Task: estimate the HSE result for a neutral N interstitial in Pt5CuP [P4/mmm] (28-atom cell, from the pure elements) (remark: doubtful: it includes the strain energy of another functional's geometry).
Answer: defect formation enthalpy ΔH<sub>f</sub> 2.23 eV

Q: What does r²SCAN+rVV10 give for Ge<sub>Mn</sub><sup>0</sup> in TiNiSi-type MnNiGe (24 atoms per supercell, pure elements as reference) (remark: doubtful: it includes the strain energy of another functional's geometry)?
A: The defect formation enthalpy ΔH<sub>f</sub> is 2.32 eV.

Task: estimate the TM result for Va<sub>Hf</sub><sup>0</sup> in HfZrZn<sub>2</sub> [P4/mmm] (32 atoms per supercell, pure elements as reference) (remark: doubtful: it includes the strain energy of another functional's geometry).
Answer: defect formation enthalpy ΔH<sub>f</sub> 2.71 eV

Q: What does r²SCAN+SOC give for Rh<sub>Hf</sub><sup>0</sup> (next to 9 Hf and 4 Rh) in Hf<sub>4</sub>RhCu [P4/mmm] (24 atoms per supercell, pure elements as reference) (remark: doubtful: it includes the strain energy of another functional's geometry)?
A: The defect formation enthalpy ΔH<sub>f</sub> is 0.24 eV.

Q: What does vdW-DF-cx give for Va<sub>Si</sub><sup>0</sup> (site 3 of 5) in GeSi<sub>11</sub> [C222] (in the germanium-rich limit, using a cell of 24 atoms) (remark: doubtful: it includes the strain energy of another functional's geometry)?
A: The defect formation enthalpy ΔH<sub>f</sub> is 3.35 eV.

Q: What does GGA-PBEsol give for Ga<sub>i</sub><sup>0</sup> in Y<sub>6</sub>GaBi<sub>2</sub> [P-62m] (27 atoms per supercell, pure elements as reference)?
A: The defect formation enthalpy ΔH<sub>f</sub> is -0.34 eV.

Task: estimate the r²SCAN+rVV10 result for Va<sub>Se</sub><sup>0</sup> (site 2 of 3) in In<sub>4</sub>Se<sub>3</sub>S [P-3m1] (48 atoms per supercell, pure elements as reference).
Answer: defect formation enthalpy ΔH<sub>f</sub> 2.56 eV

Task: estimate the r²SCAN result for Va<sub>Mo</sub><sup>0</sup> in TiNbMo<sub>2</sub>N<sub>4</sub> [P-6m2] (32 atoms per supercell, pure elements as reference) (remark: doubtful: it includes the strain energy of another functional's geometry).
Answer: defect formation enthalpy ΔH<sub>f</sub> 1.70 eV

Task: estimate the PET-MAD-S 1.6 (machine-learned potential) result for a neutral Mo vacancy in TaMo4Si3 [C2/c] (32-atom cell, from the pure elements).
Answer: defect formation enthalpy ΔH<sub>f</sub> 2.30 eV

Q: What does HSE give for Va<sub>O</sub><sup>0</sup> (site 1 of 4) in Cd<sub>3</sub>Sn<sub>3</sub>WO<sub>12</sub> [R3] (38 atoms per supercell, pure elements as reference)?
A: The defect formation enthalpy ΔH<sub>f</sub> is 2.48 eV.

Task: estimate the MACE-MPA-0 (machine-learned potential) result for Va<sub>Co</sub><sup>0</sup> (next to 4 Ni and 8 Pt) in Co<sub>3</sub>Pt<sub>4</sub>Ni [I4/mmm] (32 atoms per supercell, pure elements as reference).
Answer: defect formation enthalpy ΔH<sub>f</sub> 1.01 eV

Task: estimate the r²SCAN result for Va<sub>Sn</sub><sup>0</sup> in SnSSe [C2] (36 atoms per supercell, pure elements as reference) (remark: doubtful: it includes the strain energy of another functional's geometry).
Answer: defect formation enthalpy ΔH<sub>f</sub> 2.62 eV

Task: estimate the r²SCAN+SOC result for neutral V_{Al} (site 1 of 2) in Al2NiIrMo12 [Pmm2] (relative to the pure elements, supercell of 32 atoms) (remark: doubtful: it includes the strain energy of another functional's geometry).
Answer: defect formation enthalpy ΔH<sub>f</sub> 3.98 eV

Task: estimate the GGA-PBEsol result for a neutral La vacancy in MgLa2Ni3Sb4 [P-4m2] (30-atom cell, from the pure elements).
Answer: defect formation enthalpy ΔH<sub>f</sub> 3.45 eV

Task: estimate the HSE result for a neutral Se vacancy (next to 3 Cd and 1 Zn) in MgCdZnSe3 [P3m1] (48-atom cell, from the pure elements) (remark: doubtful: it includes the strain energy of another functional's geometry).
Answer: defect formation enthalpy ΔH<sub>f</sub> 2.88 eV

Task: estimate the r²SCAN result for Va<sub>La</sub><sup>0</sup> (16-fold site) in La<sub>4</sub>SbN<sub>2</sub> [P2<sub>1</sub>/m] (28 atoms per supercell, pure elements as reference).
Answer: defect formation enthalpy ΔH<sub>f</sub> 1.96 eV

Task: estimate the r²SCAN result for a neutral Sb-on-B antisite in GaBPSb [P3m1] (36-atom cell, from the pure elements).
Answer: defect formation enthalpy ΔH<sub>f</sub> 3.02 eV

Q: What does MS-PBEl give for a neutral Ag-on-Cl antisite in Cs2AgPbCl6 [I4/m] (40-atom cell, from the pure elements) (remark: doubtful: it includes the strain energy of another functional's geometry)?
A: The defect formation enthalpy ΔH<sub>f</sub> is 1.43 eV.

Task: estimate the r²SCAN+rVV10 result for Pt<sub>Hf</sub><sup>0</sup> in HfZrPtSe<sub>6</sub> [P3m1] (36 atoms per supercell, pure elements as reference).
Answer: defect formation enthalpy ΔH<sub>f</sub> 4.19 eV

Q: What does r²SCAN+D3(BJ) give for Hf<sub>Ti</sub><sup>0</sup> (site 2 of 2) in HfTi<sub>4</sub>MoN<sub>6</sub> [C2/m] (36 atoms per supercell, pure elements as reference) (remark: doubtful: it includes the strain energy of another functional's geometry)?
A: The defect formation enthalpy ΔH<sub>f</sub> is 0.07 eV.

Task: estimate the r²SCAN result for Va<sub>Mo</sub><sup>0</sup> (site 5 of 6) in NbMo<sub>11</sub>Al<sub>4</sub> [Amm2] (32 atoms per supercell, pure elements as reference).
Answer: defect formation enthalpy ΔH<sub>f</sub> 3.89 eV

Task: estimate the r²SCAN result for Va<sub>Pd</sub><sup>0</sup> (site 2 of 3) in Nb<sub>2</sub>RuPd<sub>5</sub> [Pbam] (32 atoms per supercell, pure elements as reference).
Answer: defect formation enthalpy ΔH<sub>f</sub> 2.10 eV

Task: estimate the LDA result for Cd<sub>i</sub><sup>0</sup> in Pb<sub>2</sub>CdSSe<sub>2</sub> [Imm2] (30 atoms per supercell, pure elements as reference) (remark: doubtful: it includes the strain energy of another functional's geometry).
Answer: defect formation enthalpy ΔH<sub>f</sub> 1.11 eV

Task: estimate the GGA-PBEsol result for Va<sub>Ge</sub><sup>0</sup> in KGeH<sub>3</sub> [Pmn2<sub>1</sub>] (40 atoms per supercell, pure elements as reference).
Answer: defect formation enthalpy ΔH<sub>f</sub> 0.89 eV

Task: estimate the HSE result for Cu<sub>Rh</sub><sup>0</sup> in MgRhCu<sub>2</sub> [P4/mmm] (32 atoms per supercell, pure elements as reference) (remark: doubtful: it includes the strain energy of another functional's geometry).
Answer: defect formation enthalpy ΔH<sub>f</sub> 0.37 eV

Q: What does r²SCAN give for Va<sub>Bi</sub><sup>0</sup> in Sc<sub>5</sub>Si<sub>2</sub>Bi [Fmmm] (32 atoms per supercell, pure elements as reference)?
A: The defect formation enthalpy ΔH<sub>f</sub> is 3.92 eV.

Task: estimate the GGA-PBEsol result for Va<sub>Sc</sub><sup>0</sup> in LaScAl<sub>2</sub> [Fm-3m] (32 atoms per supercell, pure elements as reference) (remark: doubtful).
Answer: defect formation enthalpy ΔH<sub>f</sub> 2.27 eV

Q: What does rMS-RPBEl give for Li<sub>i</sub><sup>0</sup> in Sc<sub>2</sub>AsSb [P6<sub>3</sub>/mmc] (32 atoms per supercell, pure elements as reference) (remark: doubtful: it includes the strain energy of another functional's geometry)?
A: The defect formation enthalpy ΔH<sub>f</sub> is -0.10 eV.

Task: estimate the SOGGA result for Va<sub>Ir</sub><sup>0</sup> in Ba<sub>2</sub>IrAgC [P4/mmm] (30 atoms per supercell, pure elements as reference) (remark: doubtful: it includes the strain energy of another functional's geometry).
Answer: defect formation enthalpy ΔH<sub>f</sub> 2.90 eV

Q: What does PET-OMat-S (machine-learned potential) give for a neutral Au-on-S antisite in Mn2AuS4 [Fd-3m] (28-atom cell, from the pure elements)?
A: The defect formation enthalpy ΔH<sub>f</sub> is 1.82 eV.

Task: estimate the PET-OMat-S (machine-learned potential) result for a neutral Zr vacancy (13-fold site) in MgZr3Pt2PdIn2 [Cm] (27-atom cell, from the pure elements).
Answer: defect formation enthalpy ΔH<sub>f</sub> 2.17 eV

Task: estimate the r²SCAN+SOC result for Sn<sub>i</sub><sup>0</sup> in Sr<sub>3</sub>Zn<sub>2</sub>Sn<sub>2</sub> [Immm] (35 atoms per supercell, pure elements as reference).
Answer: defect formation enthalpy ΔH<sub>f</sub> 0.39 eV